compound, case, method, remark, "reactive chemisorption energy, gas-phase reference (negative = exothermic) [eV]"
"GaMe3 adsorbed on dried amorphous SiO2, with strained, exposed Si and 1.4 free OH per nm²", "coverage 0.69 per nm², reacted: split into GaC2H6 (on O) and CH3 (on Si), 1 Ga-C bond opened", HSE06-D3//r²SCAN+rVV10, "the same calculation in r2SCAN+rVV10 missed its lab check; one small patch, and a learned potential made the glass; the surface is metastable, as it has a lower form; other products may be lower", -3.29
"SiMe3(NHSiMe3) adsorbed on bare Si(100), with buckled dimers (p(2×2))", "coverage 0.85 per nm², reacted: split into SiC3H9 (on Si) and SiC3H10N (on Si), 1 Si-N bond opened", rev-vdW-DF2//r²SCAN+rVV10, the same calculation in r2SCAN+rVV10 missed its lab check; other products may be lower, -2.40